DFT results

## amorphous InGaZnO4 generated with a cooling rate of 3 K/ps, In atom (bonded to 6 O; 2.66 Å from the defect) at interstitial H (charge +1; as a hydroxyl; nearest metals Zn at 2.4 Å, In at 2.6 Å, In at 2.7 Å, In at 2.8 Å and In at 2.8 Å)
HSE06 on r2SCAN geometries results
remark: such values missed their lab check, which had only other elements; a learned potential made the glass
quadrupole coupling C_Q of ¹¹⁵In: -186 MHz

## adsorbed CCHCHCHC(C)CHC on Ru(0001)
rev-vdW-DF2 results
net Bader charge on the adsorbate: -1.46 e
work function change on adsorption (one adsorbate per 1.02 nm²): -0.64 eV
highest harmonic wavenumber of the adsorbate: 3061 cm-1

## first transition state (TS1) of aqueous Si–N bond cleavage by H2O, assisted by H3PO4, in the Si(NHSiH3)2F-NHSiH3 cluster model of silicon nitride, 3 further explicit waters, etchant at 1 mol/L, associative path; at this point: Si-O forms
B3LYP-D4/C-PCM results
remark: the vibrations don't confirm a saddle
Si-N distance (bond to the leaving group): 1.722 Å
magnitude of the imaginary frequency: 30 cm-1
Si-O distance (forming bond): 2.695 Å
angle between the forming bond and the bond to the leaving group: 76 degrees

## amorphous mixed oxide of indium, gallium and zinc in the atomic proportions 1:3:2, Zn atom (bonded to 5 O; 2.36 Å from the defect) at interstitial H (charge -1; as a hydroxyl; nearest metals Zn at 2.4 Å, Zn at 2.5 Å, Zn at 2.8 Å, In at 2.9 Å and Ga at 2.9 Å)
HSE06 on r2SCAN geometries results
remark: such values missed their lab check; a learned potential made the glass; metals trap two of the electrons, and in HSE06 such forms are almost never as stable as charge +1
quadrupole coupling C_Q of ⁶⁷Zn: -22.1 MHz

## V_O with 2 added F near the a-Al2O3/a-InGaZn4O7 interface, 0.7 Å into the amorphous Al2O3 from interface 1
r2SCAN results
remark: one site in one model; shallow levels aren't counted
stable charge across the gap of amorphous InGaZn4O7: 0.00 e

## reaction Mo(CO)5(OH2)(g) → Mo(CO)4(OH2)(g) + CO(g)
B2GP-PLYP-D3(BJ)//ωB97X-D3(BJ) results
remark: not checked against measurements
bond dissociation energy at 0 K: 1.52 eV

## ZrO2 in the amorphous state, one H2 molecule, at one cell's bottleneck, in a ring of 4 Zr and 4 O atoms, centred 1.66 Å from the nearest atom of the undisturbed glass, closest contact H to O 1.57 Å
PBE0-D3(BJ) on r2SCAN+rVV10 geometries results
remark: not checked against measurements; a learned potential made the glass; for the intact gas, which may also react with the glass
barrier to permeation (highest point of the easiest path through the glass, relative to the free gas): 1.94 eV
barrier to diffusion (highest point of the easiest path through the glass, relative to the lowest site): 1.67 eV

## α-Al2O3, Se_O defect, charge 0, atom: Al with 5 O at 1.77 to 2.12 Å and 1 Se at 2.15 Å, 2.2 Å from the defect
r2SCAN results
Bader charge of Al (ground state): 2.46 e
change in the Bader charge of Al (from the perfect crystal): -0.05 e

## O-covered Ir(111) (0.25 ML, fcc sites, 2×2), C atom (in CO; bonded to O, and to Ir of the surface) of reacted CoCp(CO)2 (split into C6H5CoO (on Ir) and CO (on Ir)), coverage 0.98 per nm²
r2SCAN on r2SCAN+rVV10 geometries results
remark: other products may be lower
Bader charge of C (ground state): 1.00 e
Bader charge of C (with the core hole, counting its charge): 0.31 e
adsorbate's gain of Bader electrons with the core hole (which overstates the charge transfer): 1.13

## N on O's site in amorphous In-Ga-Zn oxide (In:Ga:Zn = 2:2:1), at an O site originally bonded to Ga at 1.83 Å, Ga at 1.87 Å, In at 2.19 Å
HSE06 (relaxed in HSE06) results
remark: a learned potential made the glass; not checked against measurements, and a related check on crystals missed; the RPA puts such levels lower in energy; one site in one model
transition level below conduction band (+1/-1): 0.85 eV

## MgO [Fm-3m], Ti on Mg's site, charge +2, no free-carrier scattering
r2SCAN + T-matrix and Boltzmann transport results
remark: this method missed its lab check on dopants that give free carriers; the defect's scattering is probably a little low
threshold defect concentration (lowering the lattice thermal conductivity at 300 K by 10%): 4.8e+19 cm⁻³
threshold defect concentration (lowering the lattice thermal conductivity at 300 K by 50%): 9.5e+20 cm⁻³

## amorphous mixed oxide of indium, gallium and zinc in the atomic proportions 3:1:2, Zn atom (bonded to 4 O; to 5 O without the defect; 2.20 Å from the defect) at an O vacancy (charge +2; the missing O was bonded to 1 In and 3 Zn; nearest metals Zn at 2.2 Å, In at 2.3 Å, Zn at 2.5 Å, Zn at 2.5 Å and Zn at 3.4 Å)
r2SCAN results
remark: such values missed their lab check; a learned potential made the glass
quadrupole coupling C_Q of ⁶⁷Zn: 25.3 MHz
field-gradient asymmetry η: 0.56

## gas-phase reaction ZnH(SiH3) → ZnH + SiH3
ωB97M-V//PBE0-D3(BJ) results
bond dissociation enthalpy at 298 K: 292.9 kJ/mol
Gibbs energy of reaction at 298 K and 1 bar: 249 kJ/mol
Gibbs energy of reaction at 500 K and 1 bar: 220 kJ/mol
Gibbs energy of reaction at 700 K and 1 bar: 192 kJ/mol

## hydroxylated monoclinic HfO2(-111), with 2.3 terminal OH and 2.3 bridging OH per nm², surface O atom (bonded to 2 Hf; 0.7 Å below the adsorbate-free surface's top heavy atom) beside the adsorbed product of the step O-H* + (O)2Hf(NEtMe)2* → (O)3Hf(NEtMe)* + HNEtMe (earlier: Hf(NEtMe)4 binds at O-H and loses NEtMe as HNEtMe, then the grafted group loses NEtMe as HNEtMe to another O-H), coverage 0.76 per nm²
r2SCAN+rVV10 results
remark: the product may have lower forms
shortest bond length O-Hf: 1.93 Å
longest bond length O-Hf: 1.99 Å

## the reaction cyclo[CH(SiH2)CHCHCHCH]* → (Cp)* + SiH2* on Si-terminated TiSi(210) (axes b < c < a)
harmonic transition-state theory on rev-vdW-DF2 results
remark: this method missed its lab check on barriers; the saddle is mainly another motion than the bond's breaking
log10 of the forward rate constant in s⁻¹ (200 °C): 7.6
log10 of the forward rate constant in s⁻¹ (300 °C): 8.5
log10 of the forward rate constant in s⁻¹ (400 °C): 9.1
log10 of the backward rate constant in s⁻¹ (300 °C, per site at unit coverages): 3.9

## Al adatom on free-standing 1L 1H-MoSe2 with a V_Mo + 3V_Se defect complex of adjacent sites, cut from the upper face
RPBE on r2SCAN+rVV10 geometries results
remark: the same calculation in r2SCAN+rVV10 missed its lab check
binding energy (at its deepest site, against the free atom, positive if bound): 3.78 eV
energy relative to the free atom (at the transition state for passing through): -3.34 eV
energy relative to an adatom on the pristine sheet (at its deepest site): -2.99 eV
energy relative to an adatom on the pristine sheet (at the transition state for passing through): -2.55 eV

## regular Si-O bond near the interface of Si4O5N2 on Si(001), 0.7 Å into the Si from interface 1, total charge 0, reaction: Si-O + H2 → Si-H + H-O
RPBE results
remark: one path at one site in one model; not checked against measurements
forward barrier: 1.08 eV
reverse barrier: 1.07 eV
reaction energy (final less initial state): 0.02 eV

## Ta2Si [I4/mcm], Cl_i defect
LAK + defect scattering theory results
remark: not checked against measurements; spin-orbit coupling would change it
residual resistivity in the dilute limit (averaged over directions): 44.2 μΩ cm per at.%

## non-polar orthorhombic (Pbcn) HfO2 with Ti on 37.5% of the cation sites, stress-free, one quasi-random Hf20Ti12O64 cell
r2SCAN+rVV10 results
remark: not checked against measurements
shortest edge of the pseudocubic cell: 4.776 Å
middle edge of the pseudocubic cell: 5.077 Å
longest edge of the pseudocubic cell: 5.635 Å

## bare Co(0001), C atom (in C2H5; bonded to 3 H and C) of reacted GaEt3 (split into C4H10Ga (on Co) and C2H5 (on Co)), coverage 1.19 per nm²
PBEsol ΔSCF on r2SCAN+rVV10 geometries results
remark: not checked against measurements; other products may be lower
core-level C 1s binding-energy shift (relative to C bonded to 3 H and C in gaseous GaEt3, after adding the adsorbate-free surface's work function): -0.86 eV

## NbSi2 [P6_222], Ni_Si defect
RPBE + defect scattering theory results
remark: not checked against measurements
residual resistivity in the dilute limit (averaged over directions): 50.7 μΩ cm per at.%

## elementary step *Zn(C2H5) + *MoF5 → *Zn(C2H5)F + *MoF4 on the Mo(110) surface
r2SCAN+rVV10//rev-vdW-DF2 results
remark: this method puts whole depositions too far uphill
reaction energy (each species adsorbed separately): -0.21 eV

## amorphous SiO2 with 4.1 OH/nm², reaction O-H* + InMe3 → O-InMe2* + CH4 (InMe3 = trimethylindium) at a full inhibitor layer of (dimethylamino)trimethylsilane (bound by SiMe3(NMe2) + H* → SiC3H9* + C2H7N; 2.8 per nm²), less one molecule per cell,, 1.45 nm² cell, gas at 10 Pa
transition-state theory on r2SCAN+rVV10 results
remark: not checked against measurements; one patch of a glass that a learned potential made; the slab has a lower form; with estimated vibrations
log10 of the net rate per site in s⁻¹, ignoring competing reactions (150 °C): -1.2
log10 of the net rate per site in s⁻¹, ignoring competing reactions (250 °C): -1.3
log10 of the net rate per site in s⁻¹, ignoring competing reactions (350 °C): -1.4

## F-doped ZnO (P63mc, 6.25% of O sites substituted, 2.6×10²¹ cm⁻³), periodic array of neutral dopants, at the undoped r2SCAN lattice, no spin-orbit coupling
r2SCAN results
remark: not checked against measurements
dopant scattering potential for electrons (rms matrix element times cell volume, between states 0.60 Å⁻¹ apart and 1.05 eV from the band edge): 32 eV Å³